Relaxed structures from a DFT study of P on As's site at the Ga core of the 90° Shockley partial in GaAs (F-43m)

They can include metastable forms and reference structures, such as a clean host or a free molecule. Learned potentials proposed many of the starting structures, and made any amorphous part.

The defect in the dipole's cell (As287Ga288P, charge +2), relaxed in r2SCAN:
576
Lattice="19.6274 -19.6999 0.0151 21.968 19.6999 -0.0305 0 0 16.0337" pbc="T T T"
Ga 22.725 -15.987 0.008
As 15.68 -13.529 0.009
As 22.623 -13.534 0.006
Ga 18 -12.705 0.01
As 10.981 -10.256 0.02
As 17.968 -10.245 0.007
Ga 20.288 -9.43 0.005
As 20.323 -6.971 0.005
As 27.201 -6.988 0.001
Ga 29.506 -6.2 0.019
Ga 8.598 -6.128 0.015
Ga 15.701 -6.14 0.001
Ga 22.64 -6.15 0.002
As 8.507 -3.666 0.016
As 15.825 -3.681 -0.001
As 22.76 -3.689 0
As 29.562 -3.743 0.013
Ga 3.812 -2.872 0.01
Ga 18.187 -2.868 0.002
Ga 25.081 -2.862 -0.007
As 18.521 -0.423 0.002
Ga 1.113 0.424 0.009
As 35.448 2.826 0.001
As 21.137 2.873 -0.005
P 14.349 3.007 0.002
Ga 16.572 3.734 -0.001
Ga 23.47 3.71 -0.008
Ga 37.758 3.714 -0.015
As 30.601 6.103 0.029
As 16.699 6.172 0.007
As 23.581 6.164 -0.003
Ga 18.997 6.983 -0.002
Ga 25.912 6.975 0
Ga 32.938 6.955 -0.002
As 12.134 9.414 -0.01
As 19.019 9.432 0.003
As 25.947 9.436 -0.003
Ga 14.431 10.208 0.027
Ga 21.318 10.261 -0.007
Ga 28.273 10.255 0.009
As 21.281 12.718 -0.011
As 28.248 12.722 -0.008
Ga 16.69 13.465 -0.01
Ga 23.584 13.54 -0.014
As 23.475 15.998 -0.025
Ga 18.851 16.799 -0.022
As 3.463 -0.417 0.061
Ga 7.901 0.421 0.063
Ga 30.586 3.618 0.083
As 14.405 12.646 0.069
Ga 31.873 -3.015 0.215
Ga 13.91 0.691 0.245
As 32.433 -0.625 0.724
Ga 11.64 0.634 1.301
As 34.727 -0.618 1.738
Ga 12.176 -6.06 1.946
As 12.234 -3.571 1.859
As 28.787 -0.476 1.946
Ga 24.323 0.429 1.931
As 10.981 2.945 1.893
Ga 13.241 3.811 1.925
Ga 8.702 7.016 1.949
As 16.986 -16.814 2.008
Ga 19.289 -15.979 2.012
As 19.17 -13.528 2.01
As 26.044 -13.502 1.99
Ga 14.471 -12.744 2.015
Ga 21.474 -12.707 2.008
As 14.466 -10.261 2.009
As 21.439 -10.254 2.006
As 28.307 -10.255 1.992
Ga 30.616 -9.506 2.004
Ga 9.816 -9.398 2.028
Ga 16.8 -9.432 2.014
Ga 23.74 -9.429 2.007
As 30.606 -7.08 2.009
As 16.839 -6.962 2.018
As 23.768 -6.978 2.006
As 9.829 -6.904 2.014
Ga 19.177 -6.152 2.011
Ga 26.073 -6.172 2.002
As 5.023 -3.676 2.022
As 19.303 -3.69 2.017
As 26.164 -3.716 1.998
Ga 35.106 -3.037 2.007
Ga 21.641 -2.858 2.002
Ga 28.469 -2.933 2.013
Ga 14.669 -2.806 1.975
As 21.966 -0.409 1.982
Ga 17.484 0.429 2.026
Ga 39.281 0.435 1.967
As 4.239 2.876 1.998
As 17.696 2.879 1.993
As 24.632 2.874 1.986
Ga 34.156 3.573 2.006
Ga 20.008 3.705 1.994
Ga 27.007 3.67 1.996
Ga 6.491 3.763 1.959
As 27.087 6.139 1.999
As 34.101 6.074 1.993
As 13.276 6.23 1.997
As 20.125 6.157 2.002
Ga 29.435 6.94 2.039
Ga 15.578 6.99 2.009
Ga 22.435 6.988 2.001
As 15.582 9.423 2.026
As 22.471 9.446 2
As 29.462 9.428 2.012
Ga 17.873 10.242 2.008
Ga 24.786 10.268 1.999
As 17.834 12.689 2.006
As 24.761 12.73 1.993
Ga 20.119 13.524 1.995
Ga 27.079 13.56 1.998
As 20.008 15.979 1.982
Ga 22.289 16.815 1.978
As 21.975 19.274 1.979
Ga 32.891 -6.301 2.115
Ga 7.343 -2.812 2.058
As 15.178 -0.384 2.051
Ga 4.638 0.432 2.055
As 31.708 2.771 2.136
As 32.854 -3.871 2.24
As 7.027 -0.355 2.193
Ga 31.032 0.397 2.452
As 11.748 -0.358 3.649
Ga 11.168 -2.761 3.913
As 38.083 -0.429 3.91
Ga 27.642 0.405 3.901
Ga 35.695 0.417 3.875
As 14.289 2.888 3.948
Ga 9.871 3.814 3.927
As 9.847 6.239 3.948
As 20.441 -16.82 4.015
Ga 22.729 -15.983 4.015
As 15.677 -13.54 4.014
As 22.617 -13.537 4.013
Ga 17.998 -12.714 4.013
Ga 24.907 -12.715 4.008
As 10.981 -10.265 4.025
As 17.971 -10.255 4.013
As 24.865 -10.271 4.009
Ga 27.16 -9.475 4
Ga 13.304 -9.392 4.005
Ga 20.289 -9.437 4.011
As 20.326 -6.98 4.01
As 27.158 -7.043 4.007
As 13.323 -6.9 3.983
Ga 29.468 -6.334 4.013
Ga 22.64 -6.152 4.008
Ga 15.678 -6.107 4.016
Ga 8.672 -6.021 4.024
As 29.459 -3.92 4.001
As 36.239 -3.767 4.03
As 22.757 -3.696 4.004
As 15.771 -3.636 4.024
As 8.694 -3.509 4.025
Ga 3.79 -2.884 4.016
Ga 25.073 -2.875 3.999
Ga 18.156 -2.85 4.015
As 3.46 -0.426 4.017
As 25.341 -0.421 3.972
Ga 1.133 0.429 3.994
Ga 14.056 0.428 4.05
Ga 20.864 0.427 4.015
As 28.147 2.828 4.023
As 21.141 2.876 3.997
As 35.419 2.858 3.993
As 7.585 2.994 3.983
Ga 16.587 3.695 4.002
Ga 23.479 3.706 3.991
Ga 37.757 3.702 3.976
As 16.683 6.147 4.013
As 23.593 6.166 3.999
Ga 32.94 6.941 4.007
Ga 12.143 7.012 4
Ga 18.984 6.967 4.006
Ga 25.925 6.986 4
As 12.132 9.439 4.008
As 19.013 9.418 4.007
As 25.968 9.456 3.999
Ga 14.44 10.196 4.039
Ga 21.311 10.252 4.004
Ga 28.3 10.293 4.008
As 21.274 12.709 3.999
As 28.305 12.779 3.997
Ga 16.69 13.482 4.018
Ga 23.576 13.531 3.995
As 23.46 15.988 3.985
Ga 18.854 16.819 3.979
As 18.509 -0.405 4.064
Ga 30.569 3.61 4.131
As 30.595 6.096 4.071
As 14.423 12.624 4.079
Ga 31.668 -3.044 4.244
Ga 8.048 0.608 4.253
As 31.151 -0.639 4.771
Ga 10.327 0.616 5.352
As 28.847 -0.624 5.761
As 34.78 -0.481 5.923
Ga 39.253 0.424 5.924
As 10.947 2.933 5.915
As 16.964 -16.821 6.014
Ga 19.274 -15.989 6.018
As 19.16 -13.535 6.021
As 26.046 -13.5 6.024
Ga 14.508 -12.701 6.018
Ga 21.467 -12.717 6.02
As 21.431 -10.263 6.018
As 28.31 -10.256 6.004
As 14.484 -10.233 6.006
Ga 30.614 -9.486 6.03
Ga 9.817 -9.403 6.029
Ga 16.814 -9.42 6.013
Ga 23.732 -9.44 6.012
As 30.606 -7.057 6.039
As 16.851 -6.958 6.008
As 23.754 -6.992 6.014
As 9.828 -6.909 6.026
Ga 26.059 -6.203 6.013
Ga 12.172 -6.062 6.006
Ga 19.185 -6.15 6.012
As 26.125 -3.756 6.012
As 5.005 -3.7 6.013
As 19.31 -3.693 6.009
As 12.225 -3.568 6
Ga 28.425 -3.029 5.987
Ga 21.647 -2.862 6.009
Ga 35.08 -2.945 6.016
Ga 7.319 -2.836 6.012
As 21.973 -0.414 6.014
Ga 4.492 0.44 6.039
Ga 24.297 0.441 5.995
As 4.239 2.89 6.006
As 17.694 2.871 6.011
As 24.612 2.884 6.005
Ga 13.237 3.733 5.965
Ga 20.015 3.695 6.004
Ga 26.972 3.698 5.999
Ga 34.236 3.69 6.036
Ga 6.506 3.765 6.016
As 13.259 6.173 5.995
As 20.123 6.152 6.009
As 27.075 6.159 6.012
As 34.155 6.152 6.009
Ga 8.709 7.01 5.969
Ga 15.559 6.967 6.018
Ga 22.436 6.979 6.004
Ga 29.419 6.968 6.047
As 15.576 9.406 6.04
As 22.471 9.438 6.006
As 29.456 9.446 6.021
Ga 17.871 10.224 6.012
Ga 24.786 10.256 6.004
As 17.841 12.669 6.01
As 24.755 12.718 5.998
Ga 20.119 13.53 6.001
Ga 27.072 13.54 5.995
As 20.009 15.989 5.987
Ga 22.291 16.825 5.987
As 21.982 19.285 5.961
Ga 32.9 -6.291 6.093
Ga 14.636 -2.792 6.054
As 6.793 -0.413 6.101
Ga 17.332 0.43 6.064
As 31.909 2.824 6.15
As 32.868 -3.857 6.172
As 14.929 -0.339 6.186
Ga 32.552 0.442 6.457
As 10.197 -0.398 7.683
Ga 10.832 -2.798 7.919
As 25.498 -0.419 7.936
Ga 27.895 0.418 7.896
Ga 35.933 0.392 7.879
Ga 9.876 3.781 7.935
As 20.439 -16.82 8.023
Ga 22.73 -15.986 8.028
As 15.68 -13.529 8.026
As 22.625 -13.533 8.023
Ga 17.999 -12.704 8.027
Ga 24.906 -12.674 8.017
As 10.98 -10.256 8.037
As 17.968 -10.244 8.024
As 24.88 -10.234 8.017
Ga 13.312 -9.419 8.014
Ga 20.287 -9.43 8.022
Ga 27.184 -9.435 8.009
As 20.322 -6.971 8.022
As 27.202 -6.989 8.018
As 13.352 -6.943 7.991
Ga 29.507 -6.204 8.037
Ga 8.601 -6.128 8.032
Ga 15.701 -6.142 8.017
Ga 22.64 -6.15 8.019
As 36.23 -3.794 8.004
As 8.511 -3.663 8.034
As 15.823 -3.683 8.014
As 22.759 -3.689 8.017
As 29.563 -3.746 8.029
Ga 3.817 -2.871 8.027
Ga 18.184 -2.87 8.019
Ga 25.08 -2.862 8.01
As 18.519 -0.423 8.017
As 38.232 -0.436 7.962
Ga 1.117 0.425 8.024
Ga 20.847 0.429 8.001
As 35.448 2.827 8.018
As 7.628 2.894 8.004
As 21.138 2.875 8.012
As 28.181 2.857 7.981
As 14.345 3.004 8.014
Ga 23.472 3.711 8.009
Ga 37.758 3.714 8.002
Ga 16.64 3.754 8.013
As 30.6 6.103 8.046
As 9.84 6.21 7.968
As 16.708 6.187 8.023
As 23.581 6.165 8.014
Ga 12.14 6.984 7.999
Ga 19.005 6.994 8.014
Ga 25.913 6.976 8.017
Ga 32.938 6.955 8.015
As 12.135 9.412 8.007
As 19.024 9.44 8.019
As 25.948 9.438 8.014
Ga 14.432 10.207 8.044
Ga 21.322 10.266 8.01
Ga 28.275 10.256 8.025
As 21.283 12.722 8.006
As 28.25 12.725 8.01
Ga 16.69 13.465 8.007
Ga 23.587 13.543 8.003
As 23.478 16.001 7.992
Ga 18.851 16.799 7.995
As 3.473 -0.415 8.076
Ga 7.9 0.43 8.093
Ga 30.585 3.618 8.1
As 14.405 12.645 8.086
Ga 31.873 -3.016 8.232
Ga 13.9 0.621 8.252
As 32.432 -0.626 8.741
Ga 11.617 0.616 9.369
As 34.727 -0.618 9.755
As 12.235 -3.578 9.879
Ga 24.322 0.429 9.947
As 10.965 2.935 9.925
As 16.987 -16.814 10.024
Ga 19.29 -15.978 10.029
As 19.17 -13.528 10.027
As 26.045 -13.5 10.009
Ga 14.47 -12.744 10.031
Ga 21.474 -12.707 10.025
As 14.466 -10.261 10.025
As 21.439 -10.254 10.023
As 28.308 -10.257 10.01
Ga 30.619 -9.511 10.024
Ga 9.816 -9.399 10.045
Ga 16.799 -9.431 10.031
Ga 23.741 -9.43 10.024
As 30.607 -7.084 10.027
As 16.838 -6.961 10.036
As 23.768 -6.978 10.022
As 9.828 -6.905 10.033
Ga 19.176 -6.152 10.028
Ga 26.073 -6.173 10.018
Ga 12.175 -6.066 9.964
As 5.026 -3.674 10.04
As 19.301 -3.69 10.034
As 26.164 -3.716 10.014
Ga 35.106 -3.037 10.024
Ga 21.639 -2.857 10.019
Ga 28.469 -2.934 10.029
Ga 14.669 -2.824 9.999
As 28.788 -0.476 9.963
As 21.964 -0.408 9.999
Ga 17.481 0.432 10.036
Ga 39.281 0.436 9.981
As 4.243 2.877 10.018
As 17.71 2.88 10.021
As 24.63 2.875 10.004
Ga 34.156 3.573 10.023
Ga 20.02 3.706 10.019
Ga 27.006 3.67 10.013
Ga 6.495 3.765 9.986
Ga 13.213 3.824 10.008
As 27.086 6.139 10.016
As 34.101 6.074 10.01
As 13.27 6.239 10.024
As 20.127 6.159 10.019
Ga 8.704 7.014 9.97
Ga 15.577 6.986 10.03
Ga 22.436 6.99 10.018
As 15.581 9.42 10.044
As 22.472 9.447 10.017
As 29.462 9.428 10.03
Ga 17.873 10.242 10.025
Ga 24.788 10.269 10.017
As 17.834 12.689 10.023
As 24.762 12.731 10.011
Ga 20.119 13.525 10.012
Ga 27.08 13.562 10.016
As 20.008 15.979 9.999
Ga 22.289 16.815 9.994
As 21.976 19.274 9.992
Ga 32.892 -6.302 10.133
Ga 7.346 -2.807 10.078
As 15.172 -0.402 10.079
Ga 4.641 0.432 10.076
Ga 29.435 6.94 10.056
As 7.031 -0.351 10.221
As 31.708 2.771 10.152
As 32.854 -3.871 10.257
Ga 31.032 0.396 10.469
As 11.771 -0.374 11.696
Ga 11.172 -2.771 11.936
As 38.084 -0.428 11.926
Ga 27.642 0.405 11.918
Ga 35.696 0.417 11.891
As 20.44 -16.82 12.032
Ga 22.728 -15.984 12.035
As 15.677 -13.54 12.03
As 22.617 -13.538 12.03
Ga 17.998 -12.714 12.029
Ga 24.906 -12.714 12.026
As 10.981 -10.265 12.042
As 17.971 -10.255 12.029
As 24.864 -10.271 12.026
Ga 27.159 -9.475 12.017
Ga 13.304 -9.393 12.022
Ga 20.289 -9.437 12.028
As 20.326 -6.98 12.027
As 27.158 -7.043 12.023
As 13.323 -6.902 12.002
Ga 29.468 -6.335 12.029
Ga 22.64 -6.152 12.024
Ga 15.678 -6.108 12.038
Ga 8.671 -6.02 12.043
As 29.459 -3.92 12.018
As 36.239 -3.767 12.047
As 22.757 -3.696 12.02
As 8.694 -3.507 12.046
Ga 3.788 -2.884 12.033
Ga 25.072 -2.875 12.015
Ga 18.155 -2.85 12.033
As 3.453 -0.426 12.031
As 25.341 -0.422 11.988
Ga 1.129 0.428 12.009
Ga 20.859 0.428 12.03
As 28.146 2.828 12.039
As 14.288 2.887 12.004
As 21.14 2.876 12.024
As 35.419 2.858 12.01
As 7.584 2.995 12.01
Ga 16.586 3.695 12.024
Ga 23.478 3.705 12.013
Ga 37.757 3.702 11.992
Ga 9.87 3.812 11.965
As 16.682 6.146 12.033
As 9.848 6.237 11.969
As 23.592 6.166 12.017
Ga 32.94 6.941 12.023
Ga 12.143 7.011 12.032
Ga 18.983 6.966 12.023
Ga 25.924 6.985 12.017
As 12.132 9.438 12.033
As 19.012 9.417 12.024
As 25.968 9.456 12.017
Ga 21.311 10.252 12.021
Ga 28.299 10.293 12.026
As 21.274 12.708 12.016
As 28.305 12.779 12.014
Ga 16.69 13.482 12.035
Ga 23.575 13.53 12.012
As 23.459 15.987 12.001
Ga 18.854 16.819 11.995
As 15.77 -3.636 12.051
As 18.501 -0.404 12.08
Ga 14.069 0.424 12.08
Ga 30.569 3.61 12.147
As 30.595 6.096 12.088
Ga 14.44 10.195 12.056
As 14.423 12.623 12.096
Ga 31.668 -3.044 12.26
Ga 8.061 0.611 12.285
As 31.151 -0.639 12.787
Ga 10.326 0.608 13.369
As 28.847 -0.623 13.777
As 34.781 -0.481 13.94
Ga 39.252 0.424 13.941
As 10.961 2.925 13.944
As 16.962 -16.822 14.031
Ga 19.272 -15.99 14.035
As 19.16 -13.536 14.037
As 26.044 -13.499 14.042
Ga 14.508 -12.702 14.035
Ga 21.466 -12.717 14.036
As 21.43 -10.263 14.035
As 28.309 -10.254 14.022
As 14.484 -10.234 14.023
Ga 30.611 -9.482 14.049
Ga 9.817 -9.402 14.046
Ga 16.815 -9.421 14.031
Ga 23.731 -9.44 14.028
As 16.852 -6.96 14.027
As 23.754 -6.992 14.03
As 9.828 -6.909 14.044
Ga 26.059 -6.202 14.029
Ga 12.173 -6.062 14.026
Ga 19.186 -6.149 14.029
As 26.125 -3.756 14.028
As 5.002 -3.702 14.03
As 19.31 -3.692 14.026
As 12.226 -3.569 14.024
Ga 28.424 -3.028 14.003
Ga 21.648 -2.862 14.026
Ga 35.08 -2.944 14.033
Ga 7.312 -2.829 14.031
As 21.97 -0.415 14.029
Ga 24.295 0.44 14.011
As 4.235 2.885 14.024
As 17.676 2.871 14.04
As 24.614 2.883 14.023
Ga 20.001 3.694 14.029
Ga 26.973 3.697 14.016
Ga 6.499 3.765 14.036
As 20.12 6.15 14.027
As 13.263 6.155 14.023
As 27.075 6.158 14.029
As 34.155 6.152 14.026
Ga 8.707 7.011 13.987
Ga 15.556 6.966 14.04
Ga 22.434 6.977 14.021
As 22.468 9.435 14.023
As 29.456 9.446 14.038
Ga 17.87 10.222 14.029
Ga 24.784 10.255 14.021
As 17.841 12.668 14.027
As 24.753 12.716 14.014
Ga 20.118 13.529 14.018
Ga 27.069 13.539 14.012
As 20.008 15.988 14.004
Ga 22.29 16.824 14.004
As 21.98 19.285 13.977
As 30.605 -7.053 14.056
Ga 32.9 -6.29 14.109
Ga 14.634 -2.78 14.081
As 6.775 -0.41 14.112
Ga 4.483 0.431 14.056
Ga 17.329 0.429 14.084
Ga 13.264 3.706 14.052
Ga 34.236 3.69 14.052
Ga 29.419 6.968 14.064
As 15.575 9.404 14.057
As 32.868 -3.856 14.189
As 14.933 -0.324 14.221
As 31.909 2.823 14.166
Ga 32.553 0.442 14.474
As 10.191 -0.397 15.683
Ga 10.822 -2.792 15.935
Ga 27.894 0.418 15.912
Ga 35.934 0.392 15.896
Ga 9.87 3.783 15.948
As 20.435 -16.821 16.04
Ga 24.904 -12.674 16.034
As 24.878 -10.233 16.034
Ga 13.313 -9.419 16.032
Ga 27.182 -9.434 16.026
As 13.353 -6.943 16.009
As 36.23 -3.794 16.021
As 25.498 -0.42 15.952
As 38.233 -0.436 15.979
Ga 20.847 0.427 16.019
As 7.627 2.889 16.017
As 28.182 2.856 15.998
As 9.841 6.212 15.983
Ga 12.141 6.986 16.014
